B2 BeNi by r2SCAN -> density 6.48 g/cm³, energy above competing phases -81 meV/atom, cohesive energy 4.69 eV/atom; vs experimental value: density = 6.252 g/cm³ (X-ray density)